Computed values

Within r2SCAN+rVV10, the band of the bend of OH bonded to Si (one mode per cell) at the reacting site after the step O-H* + HfCp(NMe2)3 → O-Hf(NMe2)3* + CpH on α-cristobalite SiO2(101) with 4.9 single silanols per nm² (1.6 nm² cell) (remark: such values missed their lab check in r2SCAN+rVV10; the product may have lower forms) is found to have a harmonic wavenumber of 1230 cm-1 and a harmonic wavenumber with D in place of H of 890 cm-1. The band of the skeletal bend at CH bonded to two C and Ru (mixed with the antisymmetric Ru-C stretch of CH bonded to two C and Ru; the lower in wavenumber of 2 such; 2 modes per cell) at the reacting site after the step RuCp2 → Ru(C5H5)* + C5H5* on clean (111) surface of rhodium (1.0 nm² surface cell) was studied in rev-vdW-DF2 (remark: such values missed their lab check in r2SCAN+rVV10; the product may have lower forms), where its harmonic wavenumber (intensity-weighted mean) equals 555 cm-1. The band of the torsion of CH3 bonded to N (mixed with the skeletal bend at Hf bonded to three N and two O; 3 modes per cell) at the reacting site after the step O-H* + Hf(NMe2)4 → O-Hf(NMe2)3* + HNMe2 on AlN(10-10) with OH and H coadsorbed one per site on all first-layer Al and N atoms respectively (0.9 nm² surface cell) was studied in r2SCAN+rVV10 (remark: noisy force constants; the product may have lower forms; less sure, as it couples to atoms that were held), where its harmonic wavenumber (intensity-weighted mean) equals 331 cm-1 and its harmonic wavenumber with D in place of H equals 282 cm-1. Within rev-vdW-DF2, the band of the Si-Cl stretch of Cl bonded to Si (mixed with the motion of the slab's own bonds; one mode per cell) at the reacting site before the step Cl* + H* → HCl(g) (at an adatom and the nearest rest atom (Si-Cl and Ge-H)) on otherwise clean Si(111)-2×2 with adatoms (1.5 nm² surface cell) is found to have a harmonic wavenumber of 519 cm-1. The band of the skeletal bend at N bonded to two C, Hf and Si (mixed with the skeletal bend at Si bonded to two C, N and O; Hf-O stretch of O bonded to Hf and Si; one mode per cell) at the reacting site after the step O-H* + SiMe2(NMe2)2 → O-SiMe2(NMe2)* + HNMe2 on hydroxyl-terminated monoclinic HfO2(-111) with 2.3 terminal and 2.3 bridged OH per nm² (1.3 nm² surface cell) was studied in GGA-PBEsol (remark: such values missed their lab check in r2SCAN+rVV10; the product may have lower forms), where its harmonic wavenumber equals 446 cm-1. The (Be_Ga + N_As) complex in cubic gallium arsenide (charge -1, C3v symmetry, local vibrational mode: the 2nd highest of 4, shared by the defect's N and Be, 2-fold degenerate) was studied in r²SCAN, where its harmonic wavenumber equals 474 cm-1, its harmonic wavenumber (64-site cell, one k-point) equals 480 cm-1 and its harmonic wavenumber (¹⁵N in place of ¹⁴N at the defect's N) equals 463 cm-1. Within PBEsol at r2SCAN's lattice, the (N_O + Si_Y) complex in C-type yttrium oxide (charge +4, C1 symmetry, local vibrational mode: the highest of 6) (remark: its lab check passed, but had no case like this) is found to have a harmonic wavenumber of 954 cm-1. Within PBEsol at r2SCAN's lattice, the (P_Si + H_i) complex in zircon (ZrSiO4) (charge -2, C1 symmetry, local vibrational mode: the 2nd highest of 2, a bend or wag of H across its bond to P) (remark: the structure may be metastable in r2SCAN) is found to have a harmonic wavenumber of 1410 cm-1. The band of the symmetric N-H stretch of weakly hydrogen-bonded NH2 bonded to Si (one mode per cell) at the reacting site after the step N-H* + N-HfCl3* → (N)2HfCl2* + HCl (earlier: HfCl4 binds at N-H and loses Cl as HCl) on β-phase Si3N4 (0001) surface with areal densities of 6.0 NH2/nm² and 6.0 NH/nm² (1.5 nm² surface cell) was studied in rev-vdW-DF2 (remark: such values missed their lab check in r2SCAN+rVV10; the product may have lower forms), where its harmonic wavenumber equals 3447 cm-1. Within r2SCAN+rVV10, the band of the wag of H bonded to Mo and Si (the lower in wavenumber of 2 such; one mode per cell) at the reacting site before the step SiH2Cl* → SiH2* + Cl* (earlier: SiH2Cl2 dissociates at its bond to Cl) on clean (110) surface of molybdenum (1.1 nm² surface cell) (remark: such values missed their lab check in r2SCAN+rVV10) is found to have a harmonic wavenumber of 412 cm-1 and a harmonic wavenumber with D in place of H of 305 cm-1. The (C_Al + C_O) complex in alpha-alumina (charge 0, C1 symmetry, local vibrational mode: the 2nd highest of 3) was studied in r²SCAN (remark: its lab check passed, but had no case like this), where its harmonic wavenumber equals 1088 cm-1, its harmonic wavenumber (¹³C in place of ¹²C at both of the defect's C) equals 1059 cm-1 and its harmonic wavenumber (¹⁸O in place of ¹⁶O at an O 1.37 Å from the defect's C) equals 1078 cm-1. Within r²SCAN, the (Mg_In + N_P) complex in zinc-blende indium phosphide (charge -1, C3v symmetry, local vibrational mode: the 3rd highest of 4, in a phonon gap) (remark: its lab check passed, but had no case like this) is found to have a harmonic wavenumber of 231 cm-1, a harmonic wavenumber (64-site cell, one k-point) of 224 cm-1, a harmonic wavenumber (¹⁵N in place of ¹⁴N at the defect's N) of 230 cm-1 and a harmonic wavenumber (²⁶Mg in place of ²⁴Mg at the defect's Mg) of 227 cm-1. Within r2SCAN+rVV10, the band of the bend of SiH bonded to two C and Si (the lower in wavenumber of 2 such; one mode per cell) beside the reacting site before the step C2H2(g) → C2H2* (at the two atoms of one dimer (bare Si and bare Si)) on cubic SiC(001)-2×1 (3C polytype), otherwise hydrogen-terminated (1.5 nm² surface cell) (remark: less sure, as it couples to atoms that were held) is found to have a harmonic wavenumber of 651 cm-1 and a harmonic wavenumber with D in place of H of 486 cm-1. Within r2SCAN+rVV10, the band of the C-C stretch of CH3 bonded to C (the 3rd highest in wavenumber of 4 such; one mode per cell) at the reacting site after the step SiH3(NiPr2) → SiH3* + NiPr2* on clean (0001) surface of ruthenium (1.0 nm² surface cell) (remark: such values missed their lab check in r2SCAN+rVV10; the product may have lower forms) is found to have a harmonic wavenumber of 843 cm-1 and a harmonic wavenumber with D in place of H of 719 cm-1. Within RPBE at r2SCAN's lattice, the (Y_La + O_i) complex in hexagonal lanthanum oxide (charge -2, at a 4-fold site of O, C1 symmetry, local vibrational mode: the only one, mostly of atoms other than the defect's O) (remark: its lab check passed, but had no case like this; the structure may be metastable in r2SCAN) is found to have a harmonic wavenumber of 578 cm-1. Within GGA-PBEsol, the band of the less bonded S-H stretch of hydrogen-bonded SH2 bonded to Zn (the lower in wavenumber of 2 such; one mode per cell) at the reacting site after the step S-H* + SiMe3(NMe2) → S-SiMe3* + HNMe2 on zinc-blende ZnS(110), with one H2S for each top Zn, a third of them split into SH and H (1.2 nm² cell) (remark: the product may have lower forms) is found to have a harmonic wavenumber of 2285 cm-1. The (Si_Ga + H_i) complex in zinc-blende gallium phosphide (charge 0, C3v symmetry, local vibrational mode: the 2nd highest of 4, a bend or wag of H across its bond to Si, 2-fold degenerate) was studied in RPBE at r2SCAN's lattice, where its harmonic wavenumber (64-site cell, one k-point) equals 934 cm-1. The (Va_As + H_i) complex in zinc-blende aluminum arsenide (F-43m, no. 216) (charge +2, C3v symmetry, local vibrational mode: the 3rd highest of 3, mostly of atoms other than the defect's H, in a phonon gap) was studied in HSE06 at r2SCAN's lattice (remark: its lab check passed, but had no case like this), where its harmonic wavenumber (64-site cell, one k-point) equals 277 cm-1. The (Al_Ga + Si_Ga) complex in wurtzite gallium nitride (charge +1, Cs symmetry, local vibrational mode: the 2nd highest of 9 found about its light atoms, mainly a stretch of N-Si) was studied in r²SCAN (remark: further local modes may be missing; may lie within the host's longitudinal optical band), where its harmonic wavenumber equals 776 cm-1, its harmonic wavenumber (³⁰Si in place of ²⁸Si at the defect's Si) equals 771 cm-1 and its harmonic wavenumber (¹⁵N in place of ¹⁴N at an N 1.78 Å from the defect's Si) equals 763 cm-1. Within GGA-PBEsol, the band of the O-H stretch of weakly hydrogen-bonded OH bonded to two Zn (one mode per cell) at the reacting site after the step O-H* + TiCl4 → O-TiCl3* + HCl on amorphous InGaZnO4 with 6.9 OH per nm² (1.2 nm² cell) (remark: such values missed their lab check in r2SCAN+rVV10; one small patch, and a learned potential made the glass; the product may have lower forms) is found to have a harmonic wavenumber of 3621 cm-1. The band of the skeletal bend at N bonded to two C and Ge (mixed with the motion of the slab's own bonds; skeletal bend at Ge bonded to three Ge and N; the lower in wavenumber of 2 such; one mode per cell) at the reacting site after the step Ge-H* + Hf(NEtMe)4 → Ge-NEtMe* + HfH(NEtMe)3 on Ge(100)-(2×1), with one H on each dimer atom (1.3 nm² cell) was studied in GGA-PBEsol (remark: the product may have lower forms), where its harmonic wavenumber equals 297 cm-1. The (Li_Zn + Si_Zn) complex in wurtzite zinc oxide (P6_3mc, no. 186) (charge +1, Cs symmetry, local vibrational mode: the 3rd highest of 8 found about its light atoms) was studied in r²SCAN (remark: its lab check passed, but had no case like this; further local modes may be missing), where its harmonic wavenumber equals 816 cm-1 and its harmonic wavenumber (³⁰Si in place of ²⁸Si at the defect's Si) equals 804 cm-1. Sn on C's site next to interstitial C in C (Fd-3m) (charge -1, Cs symmetry, local vibrational mode: the 4th highest of 5 found about its light atoms, mostly of atoms other than the defect's C) was studied in r²SCAN (remark: the defect has a further local mode, which wasn't calculated), where its harmonic wavenumber equals 1481 cm-1. The H_i defect in cubic boron arsenide (charge -1, C3v symmetry, local vibrational mode: the highest of 4, mainly a stretch of B-H) was studied in r²SCAN, where its harmonic wavenumber equals 2417 cm-1, its harmonic wavenumber (64-site cell, one k-point) equals 2385 cm-1, its harmonic wavenumber (D in place of the defect's H) equals 1761 cm-1 and its harmonic wavenumber (¹⁰B in place of ¹¹B at a B 1.20 Å from the defect's H) equals 2424 cm-1. The band of the antisymmetric N-C stretch of CH3 bonded to N (mixed with the rock of CH3 bonded to N; the lower in wavenumber of 2 such; one mode per cell) at the reacting site before the step SiMe3* → SiMe2* + Me* (earlier: SiMe3(NMe2) dissociates at its bond to NMe2) on clean (111) surface of iridium (1.0 nm² surface cell) was studied in rev-vdW-DF2 (remark: such values missed their lab check in r2SCAN+rVV10), where its harmonic wavenumber equals 981 cm-1.